Simulation summary

1. CaSiGe (R3m), Sb substituting for Ge, 6.25% Sb: r²SCAN density of states within about 0.4 eV of the Fermi energy 0.258 states/eV per atom
2. LaCu<sub>2</sub>Sn<sub>2</sub> (P4/nmm, no. 129): LAK density of states within about 0.4 eV of the Fermi energy 0.331 states/eV per atom
3. WSnTe<sub>3</sub>Se (C2/m, no. 12): GGA-PBEsol density of states within about 0.4 eV of the Fermi energy 0.518 states/eV per atom
4. ZrSi<sub>2</sub> (P2<sub>1</sub>/m, no. 11): GGA-PBE density of states within about 0.4 eV of the Fermi energy 0.244 states/eV per atom
5. YRe<sub>2</sub>GeC (Cmcm, no. 63): MS2 density of states within about 0.4 eV of the Fermi energy 0.548 states/eV per atom
6. Ti<sub>4</sub>MoN<sub>5</sub> (C2/m, no. 12), point defect C<sub>N</sub> (next to 2 Mo and 4 Ti), 1 of 15 replaced: r²SCAN density of states within about 0.4 eV of the Fermi energy 0.377 states/eV per atom
7. VMn7N2 (P4/mmm): r²SCAN (remark: doubtful) density of states within about 0.4 eV of the Fermi energy 0.822 states/eV per atom, degree of spin polarisation around E<sub>F</sub> 13.78 %, maximum local spin moment 3.253 μB
8. Heusler NbRu<sub>2</sub>Al, point defect Hg<sub>Al</sub>, 1 of 8 replaced: optB88-vdW density of states within about 0.4 eV of the Fermi energy 0.261 states/eV per atom
9. NbW2Mo2 (I4mm), neutral W vacancy (14-fold site), 25-atom cell: LDA density of states within about 0.4 eV of the Fermi energy 0.633 states/eV per atom
10. MgAu<sub>2</sub>PbSn<sub>2</sub> (R3m, no. 160), point defect Ge<sub>Sn</sub> (3-fold site), 25% Ge-doped: GGA-PBE density of states within about 0.4 eV of the Fermi energy 0.376 states/eV per atom
11. PdNi<sub>2</sub> (P-3m1, no. 164), point defect Co<sub>Pd</sub>, 11.1% Co-doped: GGA-PBEsol density of states within about 0.4 eV of the Fermi energy 1.450 states/eV per atom, degree of spin polarisation around E<sub>F</sub> -65.62 %, net spin magnetic moment per cell 16.96 μB, maximum local spin moment 1.919 μB
12. CoCuInSb (Pmn2<sub>1</sub>, no. 31), point defect As<sub>Sb</sub>, 25% As-doped: LDA density of states within about 0.4 eV of the Fermi energy 0.636 states/eV per atom